Calculated properties

Calculations on Ti on the Si site at the Σ11 (113)[1-10] symmetric tilt grain boundary in fluorite CoSi2 (substitutional at a Si site 1.4 Å from the GB plane, one solute per 0.94 nm²) with DFT (r2SCAN) (remark: not checked against measurements) yield a segregation energy from a substitutional site in bulk CoSi2 (negative if bound) of -0.49 eV.